Simulation summary

TPSS predicts that Fe5Pt2Ni4Ag [Pmm2] (+1.5% shear strain between [010] and [001]) has a total magnetic moment per atom of 1.41 μB per atom. LDA predicts that InCrF$_4$ [P$\bar{4}$3m, no. 215] has a total magnetic moment per atom of 0.50 μB per atom. GGA-PBE gives D022 VPd3 [I4/mmm] (+2.4% biaxial strain in the (001) plane, other dimensions held) a total magnetic moment per atom of 0.17 μB per atom. GGA-PBE gives Fe$_5$CoNi$_4$ [C2/m, no. 12] (sheared by +2.25% between the [010] and [001] axes) a total magnetic moment per atom of 1.70 μB per atom. GGA-PBEsol gives hexagonal Gd2O3 [P-3m1] (-1.5% uniaxial strain along [1-100]) a total magnetic moment per atom of 2.80 μB per atom. vdW-DF gives CoNi$_2$Fe$_2$ [R3m, no. 160] a total magnetic moment per atom of 1.56 μB per atom. r²SCAN gives Rb$_3$FeTi$_7$O$_{17}$ [Cm, no. 8] a total magnetic moment per atom of 0.18 μB per atom. GGA-PBE predicts that RuPtMn$_2$ [F$\bar{4}$3m, no. 216] (constrained to the FePtMn$_2$ lattice) (remark: doubtful) has a total magnetic moment per atom of 1.05 μB per atom. GGA-PBEsol predicts that Mo$_2$Co$_3$Pd$_3$ [Pmmm, no. 47] has a total magnetic moment per atom of 0.13 μB per atom. PBE+U predicts that Sr$_4$Co$_2$In$_2$O$_9$ [Fmmm, no. 69] has a total magnetic moment per atom of 0.00 μB per atom. RPBE gives Zr2VN [P63/mmc] (on the lattice of Zr2AlN) a total magnetic moment per atom of 0.41 μB per atom. LDA predicts that KCo$_2$Mg$_9$ [P6/mmm, no. 191] has a total magnetic moment per atom of 0.00 μB per atom. r²SCAN predicts that Ce$_2$CuS$_4$ [I4/mmm, no. 139] has a total magnetic moment per atom of 0.24 μB per atom. HSE gives Ba$_2$MnVO$_6$ [Pmm2, no. 25] a total magnetic moment per atom of 0.33 μB per atom. GGA-PBEsol gives MnFePt$_2$ [P4/mmm, no. 123] (constrained to the MnFeNi$_2$ lattice) a total magnetic moment per atom of 0.58 μB per atom. GGA-PBE gives Y$_2$CoSi$_2$ [C2/m, no. 12] a total magnetic moment per atom of 0.00 μB per atom. r²SCAN predicts that Fe$_3$Co$_2$Ni [P4/mmm, no. 123] (sheared by +1.8% between the [100] and [001] axes) has a total magnetic moment per atom of 2.23 μB per atom. r²SCAN gives CrCuSeTe [P3m1, no. 156] a total magnetic moment per atom of 0.75 μB per atom. GGA-PBEsol gives Fe$_2$PtNi [Cmmm, no. 65] a total magnetic moment per atom of 1.65 μB per atom. LDA predicts that Mn$_2$PCl [P$\bar{6}$m2, no. 187] (constrained to the Mn$_2$AsCl lattice) has a total magnetic moment per atom of 0.00 μB per atom. GGA-PBEsol gives MnNiAsBr [P3m1] (at 16 GPa) a total magnetic moment per atom of 0.68 μB per atom. r²SCAN predicts that strontium copper tellurate [I4/m, no. 87] (+0.8% isotropic strain within the (001) plane) has a total magnetic moment per atom of 0.10 μB per atom. r²SCAN predicts that Pb$_2$SnV$_6$O$_{18}$ [R3m, no. 160] has a total magnetic moment per atom of 0.00 μB per atom. GGA-PBE predicts that TiV [I41/amd] (on the lattice of TiNb) has a total magnetic moment per atom of 0.35 μB per atom. GGA-PBE predicts that RuNi$_2$Ga [Fm$\bar{3}$m, no. 225] has a total magnetic moment per atom of 0.30 μB per atom. r²SCAN predicts that Ba$_2$CoTl$_2$O$_6$ [Cm, no. 8] has a total magnetic moment per atom of 0.25 μB per atom. LDA gives CaTiCl$_5$ [C2/c, no. 15] a total magnetic moment per atom of 0.14 μB per atom. LDA predicts that VWS₂Se₂ [P-6m2] (constrained to the TaWS₂Se₂ lattice) has a total magnetic moment per atom of 0.12 μB per atom. r²SCAN predicts that Nb$_3$MoO$_8$ [Cmmm, no. 65] has a total magnetic moment per atom of 0.22 μB per atom. r²SCAN gives FeCo$_2$Ni [P4mm, no. 99] a total magnetic moment per atom of 1.78 μB per atom. GGA-PBEsol predicts that NiPd [R$\bar{3}$m, no. 166] has a total magnetic moment per atom of 0.54 μB per atom. r²SCAN predicts that CoCuAg2 [P4/mmm] has a total magnetic moment per atom of 0.49 μB per atom.